| Formula | Case | Functional | Remark | Result |
|---|---|---|---|---|
| amorphous In-Ga-Zn oxide (In:Ga:Zn = 2:1:3) | O vacancy with one H 2.1 Å away (charge 0; as H on metal; the missing O was bonded to 2 In, 1 Ga and 1 Zn; the metals nearest to the vacant site are In at 1.7 Å, In at 1.8 Å, Ga at 2.5 Å, Zn at 2.6 Å and Zn at 3.2 Å) | LAK on r2SCAN geometries | not checked against measurements; a learned potential made the glass; this form is never the stable one in HSE06 | overall ESR hyperfine broadening from In, Ga and H nuclei (standard deviation σ) 264.9 mT; rms EPR linewidth ΔB_rms (whole pattern, In, Ga and H hyperfine structure, top-contributing nucleus left out) 142.6 mT; effective fraction of the ~160-atom cell over which the spin is delocalised (participation ratio) 0.057 |
| amorphous gallium zinc oxide with an atomic Ga:Zn ratio of 5:1 | O vacancy holding one H (charge 0; as H on metal; the missing O was bonded to 3 Ga; nearest metals Ga at 1.8 Å, Ga at 1.9 Å, Ga at 2.5 Å, Ga at 3.0 Å and Zn at 3.0 Å) | r2SCAN | not checked against measurements; a learned potential made the glass; this form is never the stable one in HSE06 | overall ESR hyperfine broadening from In, Ga and H nuclei (standard deviation σ) 64.2 mT; rms EPR linewidth ΔB_rms (whole pattern, In, Ga and H hyperfine structure, top-contributing nucleus left out) 24.1 mT; effective fraction of the ~170-atom cell over which the spin is delocalised (participation ratio) 0.042 |
| a-InGaZnO4 (cooling rate 270 K/ps) | O vacancy holding one H (charge 0; as H on metal; the missing O was bonded to 2 In and 2 Zn; nearest metals Zn at 1.7 Å, Zn at 1.8 Å, Ga at 2.7 Å, In at 2.7 Å and Ga at 3.3 Å) | r2SCAN | not checked against measurements; a learned potential made the glass; it may ionize in a larger cell; this form is never the stable one in HSE06 | overall ESR hyperfine broadening from In, Ga and H nuclei (standard deviation σ) 682.2 mT; rms EPR linewidth ΔB_rms (whole pattern, In, Ga and H hyperfine structure, top-contributing nucleus left out) 19.6 mT; effective fraction of the ~170-atom cell over which the spin is delocalised (participation ratio) 0.035 |